Simulation summary

amorphous SiO2 with 4.1 OH per nm², band of the umbrella of CH3 bonded to N (2 modes per cell) at the reacting site before the step O-H* + (O)2Hf(NEtMe)2* → (O)3Hf(NEtMe)* + HNEtMe (earlier: Hf(NEtMe)4 binds at O-H and loses NEtMe as HNEtMe, then the grafted group loses NEtMe as HNEtMe to another O-H), 1.5 nm² cell
functional: rev-vdW-DF2
remark: not checked against measurements; one small patch, and a learned potential made the glass
infrared band strength per cell for out-of-plane polarisation: 1.2 km/mol